Calculated properties

aqueous cleavage of the Si-C bond of Si(OH)3-CH2Cl (a cluster model of a low-k film, as made or after a plasma) by water, associative route in pure H₂O, 3 explicit waters in addition to the reactants; r2SCAN-D4/SMD//B3LYP-D4 (remark: this method missed its lab check; the change with temperature is unreliable); log10 of the Eyring rate constant per bond (s⁻¹) in pure water at 80 °C -11.6; log10 of the Eyring rate constant per bond (s⁻¹) in pure water at 160 °C -8.8
an O vacancy near the interface of amorphous Al2O3 on amorphous InGaZnO4, 5.1 Å into the amorphous Al2O3 from interface 2, total charge +2, reaction: H in the O vacancy + H on a nearby anion → the vacancy + H2; HSE06 + transition-state theory with a kT/h prefactor (remark: one path at one site in one model; not checked against measurements); decadic logarithm of the forward rate constant in 1/s, corrected for zero-point energy, at 125 °C 1.2; decadic logarithm of the forward rate constant in 1/s, corrected for zero-point energy, at 400 °C 6.2
gaseous Ru(CO)3(thf), name: tricarbonyl(tetrahydrofuran)ruthenium; ωB97M-V//ωB97X-D3(BJ); ΔE for cation relaxation from the neutral equilibrium structure -1.01 eV; energy change of the anion on relaxation from the neutral geometry -0.38 eV
Ru (elemental ruthenium) (P63/mmc, #194), suspended (10-10)-oriented film, 1.17 nm in thickness,, 10 atomic layers thick, both surfaces Ru-terminated and cut 0.78 Å above the subsurface layer, ordered O overlayer of 8.7 atoms nm⁻² on top, T = 300 K, current in the [0001] direction; r2SCAN (remark: not checked against measurements; magnetic here, unlike the bulk, perhaps spuriously; functionals differ widely on its moments); ballistic conductance normalised to width 12.4 G₀/nm; area-normalized ballistic conductance 0.819 ×10¹⁵ S/m²; ballistic conductance per area normalized to the bulk value 0.487; electrical conductivity normalized to the bulk value for the same constant relaxation time 0.244; majority-spin ballistic conductance fraction G_maj/(G_maj + G_min) 51 %; ballistic conductance normalized to the clean-film value in the same crystallographic direction 0.763
gas-phase dissociative electron attachment e⁻ + i-Si4H10 → SiH(SiH3)2⁻ + SiH3; B2GP-PLYP-D3(BJ)//ωB97X-D3(BJ) (remark: not checked against measurements); thermochemical threshold at 0 K 1.08 eV
transition state for gas-phase ligand exchange between TaF5 and SiCl4 to give TaClF4 and SiCl3F, singlet pathway; ωB97X-D3(BJ); r_Si–F (forming bond) 1.79 Å; Mayer bond order of the forming Si-F bond 0.65
amorphous In-Ga-Zn-O (In:Ga:Zn = 10:1:1), In atom (bonded to 5 O; to 4 O without the defect; 3.53 Å from the defect) at interstitial H (charge -1; as H on metal; nearest metals In at 1.8 Å, In at 1.8 Å, In at 3.2 Å, In at 3.3 Å and In at 3.5 Å); r2SCAN (remark: such values missed their lab check, which had only other elements; a learned potential made the glass; usually not the lowest form at this charge; includes a lasting rearrangement of the glass); nuclear quadrupole interaction constant C_Q(¹¹⁵In) 127 MHz; EFG tensor asymmetry 0.49
amorphous InGaO_x (In/Ga = 1/1), O atom (bonded to 1 In and 2 Ga; 2.68 Å from the defect) at an O vacancy holding two H (charge 0; as two H on metals; the missing O was bonded to 1 In and 2 Ga; nearest metals Ga at 1.9 Å, Ga at 2.0 Å, In at 2.2 Å, In at 3.5 Å and Ga at 3.7 Å); HSE06 on r2SCAN geometries (remark: such values missed their lab check; a learned potential made the glass); ¹⁷O quadrupole coupling C_Q (eQV_zz/h) 4.58 MHz
reaction between AlI3 and Co(tmeda)Cl2 giving AlClI3 and Co(tmeda)Cl on the Al/Co-terminated (110) facet of CoAl (all species adsorbed), tmeda: tetramethylethylenediamine; rev-vdW-DF2 (remark: this method missed its lab check; an adsorbate has partly split; only an estimate, as no saddle converged; further bonds break past the saddle); energy barrier measured from the isolated adsorbed reactants 0.22 eV
amorphous Ga-Zn oxide (Ga:Zn = 1:1), Ga atom (bonded to 4 O at 1.81 to 1.88 Å), defect-free, quenched sample 2; r2SCAN with semicore states (remark: such values missed their lab check; a learned potential made the glass); ⁷¹Ga quadrupolar coupling constant C_Q 15.4 MHz
low-density amorphous InGaZnO4 (5.53 g/cm³), O atom (bonded to 2 In and 2 Zn; 3.22 Å from the defect) at interstitial H (charge +1; as a hydroxyl; nearest metals Ga at 2.4 Å, In at 2.7 Å, Ga at 2.8 Å, Zn at 2.9 Å and In at 3.5 Å); r2SCAN (remark: not checked against measurements; a learned potential made the glass; without the cell's charged background, about 0.2 eV higher per unit of positive charge; with the core hole its sign may differ); ΔEB(O 1s, initial state) with respect to the pristine-film O average 0.12 eV; defect-induced initial-state shift in the O 1s binding energy of the same atom -0.02 eV
isolated neutral Li–S diatomic system, lowest electronic state obtained, classical binary collision, repulsive part of the potential only, energy in the centre-of-mass frame; scalar-relativistic MP2 (remark: not checked against measurements); diffusion cross-section Q⁽¹⁾ at E = 100 eV 1.39 Å²; diffusion cross-section Q⁽¹⁾ at E = 300 eV 0.672 Å²
the gas-phase dissociative electron attachment e⁻ + CF3OCHF2 → CF3O⁻ + CHF2, parent molecule: difluoromethyl trifluoromethyl ether; PBE0-D3(BJ)//ωB97X-D3(BJ) (remark: not checked against measurements); thermochemical threshold at 0 K -0.01 eV
the reaction HBr* → Br* + H* on Mo(110) precovered with 6.2 Br per nm², 1.12 nm² cell; RPBE//rev-vdW-DF2 (remark: any barrier to entering the layer is left out; the saddle is mainly another motion than the bond's breaking); energy of the activated complex relative to the reactant in the gas phase 0.26 eV
the gas-phase reaction Ti(N(CH3)2)2Cl2 → Ti(N(CH3)2)Cl2 + N(CH3)2; RPBE//PBE0-D3(BJ) (remark: not checked against measurements); ΔH_298K of reaction 273.8 kJ/mol
HfZrO4 (hafnium zirconate) (Pc, #7), aluminum-on-hafnium substitution neighboring an interstitial hydrogen atom (Al_Hf–H_i), polar orthorhombic phase, Hf and Zr in alternate (001) planes, charge -2, C1 symmetry, local vibrational mode: the highest of 3; PBEsol at r2SCAN's lattice; ω_harm (96-site cell, 1 k-point) 1478 1/cm